Calculated properties

According to MACE-MPA-0 (machine-learned potential), 2H-CuAlO2 (space group #194) ((10-10) in-plane biaxial strain of +1.6%) has a lowest zone-centre optic mode frequency (negative when imaginary) of 78.89 cm-1.
According to SevenNet-0 (machine-learned potential), LaNb2Ru3 (space group P4/mmm) has a lowest zone-centre optic mode frequency (negative when imaginary) of 41.47 cm-1.
According to PBEsol, Fe5SiAs (space group P4/mmm) (-1% biaxial strain in the (001) plane) has a lowest zone-centre optic mode frequency (negative when imaginary) of 110.3 cm-1.
At the SevenNet-0 (machine-learned potential) level, CoIr3Sb4Se4 (space group #146) shows a lowest zone-centre optic mode frequency (negative when imaginary) of 59.17 cm-1.
According to r²SCAN, InGeTe2 (space group #166) ([1-100] axis strained uniaxially by +0.5%) has a lowest zone-centre optic mode frequency (negative when imaginary) of 32.63 cm-1.
At the HSE06 level, TaWPd2 (space group #99) shows a lowest zone-centre optic mode frequency (negative when imaginary) of -29.88 cm-1.
At the SevenNet-0 (machine-learned potential) level, Ni2Bi (space group Fd-3m) shows a lowest zone-centre optic mode frequency (negative when imaginary) of 41.62 cm-1.
According to PBEsol, MgCd3Hg2Te6 (space group #156) (+3.6% strain along [1-100], no Poisson relaxation) (remark: doubtful: differences from other cells or methods may come from unequal k-meshes, smearings or other settings) has a lowest zone-centre optic mode frequency (negative when imaginary) of 16.83 cm-1.
According to PBEsol, LiO (space group #136) (pressurized to 5 GPa) has a lowest zone-centre optic mode frequency (negative when imaginary) of 37.18 cm-1.
According to r²SCAN, PtRh2Cu (space group #65) has a lowest zone-centre optic mode frequency (negative when imaginary) of 91.94 cm-1.
At the PET-OMat-S (machine-learned potential) level, CrAs2 (space group C2/m) (+3% uniaxial strain along [001]) shows a lowest zone-centre optic mode frequency (negative when imaginary) of 111.4 cm-1.
According to LDA, KN3 (space group #166) has a lowest zone-centre optic mode frequency (negative when imaginary) of 154.6 cm-1.
At the CHGNet 0.3.0 (machine-learned potential) level, SnS2 (space group #227) ([001] axis strained uniaxially by -1.2%) shows a lowest zone-centre optic mode frequency (negative when imaginary) of 57.74 cm-1.
According to r²SCAN, Ba2CuNiGe6 (space group #38) has a lowest zone-centre optic mode frequency (negative when imaginary) of 80.25 cm-1.
According to PBEsol, BeCd3STe3 (space group #156) has a lowest zone-centre optic mode frequency (negative when imaginary) of -142.5 cm-1.
At the PET-MAD-S 1.6 (machine-learned potential) level, LaInF6 (space group #225) ((001) in-plane biaxial strain of +2%) shows a lowest zone-centre optic mode frequency (negative when imaginary) of 31.22 cm-1.
According to PET-OMat-S (machine-learned potential), SrPdZnAl2 (space group I4mm) has a lowest zone-centre optic mode frequency (negative when imaginary) of 99.12 cm-1.
According to SOGGA, Cu2HgSiSTe2Se (space group #8) (+2.4% shear, axes [001] and [010]) has a lowest zone-centre optic mode frequency (negative when imaginary) of 20.84 cm-1.
According to r²SCAN, BaPbBO3Br (space group #143) ((0001) in-plane biaxial strain of +2.4%) has a lowest zone-centre optic mode frequency (negative when imaginary) of 53.76 cm-1, an orientationally averaged electronic relative permittivity ε_r,∞ of 3.118, a n_avg (long-wavelength limit, mean over directions) of 1.766 and a birefringence n_∥ − n_⊥ relative to the optic axis of -0.045.
At the SevenNet-l3i5 (machine-learned potential) level, Ru2RhNi (space group #10) shows a lowest zone-centre optic mode frequency (negative when imaginary) of 46.77 cm-1.
At the PBEsol level, In2GaAl2N5 (space group R3m) (+2% uniaxial strain along [1-100], other dimensions held) shows a lowest zone-centre optic mode frequency (negative when imaginary) of 61.83 cm-1.
At the PBEsol level, Ba2NiSi3 (space group #25) shows a lowest zone-centre optic mode frequency (negative when imaginary) of 70.63 cm-1, an EPC constant λ of 0.909 and an electronic mean free path at room temperature of 2.665 nm.
According to PET-OMat-S (machine-learned potential), Sc2Ag3 (space group I4/mmm) (at 5 GPa) has a lowest zone-centre optic mode frequency (negative when imaginary) of 95.09 cm-1.
According to HSEsol, Fe2Co3Sn (space group P-3m1) has a lowest zone-centre optic mode frequency (negative when imaginary) of 168.8 cm-1.